First-principles data

Calculations on ZnAs2 (space group P43212) with r2SCAN yield a bulk over shear modulus of 1.72, a longitudinal sound speed of 4.62 km/s, a transverse sound speed of 2.64 km/s, a mean sound speed of 2.94 km/s, a Debye temperature of 306 K and a minimum lattice thermal conductivity of 0.68 W/(m K). In experiments on ZnAs2 (monoclinic, P21/c), the Debye temperature is 234 K. Calculations on MgSc3C (space group Pmmm) with r2SCAN yield a volume of 20.1 Å³/atom. With r2SCAN+rVV10, we obtain for Rb2Sb4S7 (space group P-1) a gap slope with pressure of -49.9 meV/GPa, a computed gap slope with log volume of 0.89 eV, a computed least direct gap slope with log volume of 0.99 eV and a hydrostatic bulk modulus of 17.8 GPa. Calculations on Cr2ScS4 (space group Imma) with r2SCAN yield a mean Bader basin volume (Sc) of 10.2 Å³, a mean Bader basin volume (Cr) of 10.6 Å³ and a mean Bader basin volume (S) of 24.6 Å³. Calculations on ScSeBr (space group Pmmn) with r2SCAN+rVV10 yield an elastic constant (C11) of 89.8 GPa, an elastic constant (C12) of 19.2 GPa, an elastic constant (C13) of 9.7 GPa, an elastic constant (C22) of 123 GPa, an elastic constant (C23) of 11.1 GPa and an elastic constant (C33) of 25.2 GPa. With r2SCAN, we obtain for IrCo (space group Pmma) a states at the Fermi level of 0.94 per eV per atom. With r2SCAN shifted to the HSE06 gap, we obtain for TaY3O7 (space group P1) a refractive index at long wavelengths of 1.98, an electronic permittivity of 3.92, a refractive index at 589 nm of 2.01, a birefringence at long wavelengths of 0.067, a birefringence at 589 nm of 0.070 and a Abbe number of 40. With r2SCAN+U+rVV10, we obtain for VSnKCl6 (space group P312) a net moment of 0.22 μB/atom. With r2SCAN, we obtain for Ca2LaNbO6 (space group P21/c) a mean Bader basin volume (Ca) of 12.1 Å³, a mean Bader basin volume (La) of 18.4 Å³, a mean Bader basin volume (Nb) of 8.9 Å³ and a mean Bader basin volume (O) of 14.7 Å³. With r2SCAN, we obtain for InRhDy (space group P-62m) a colour CIELAB (L*) of 74, a colour CIELAB (a*) of 0.00, a colour CIELAB (b*) of -6 and a colour CIELAB (C*) of 6. Calculations on Mo4PaO12 (space group I4/mmm) with r2SCAN+U yield a nearest neighbours (Mo–O) of 1.90 Å and a nearest neighbours (Pa–O) of 2.30 Å. With r2SCAN+rVV10, we obtain for AgCu2ThCl8 (space group P-1) a volume of 25.2 Å³/atom.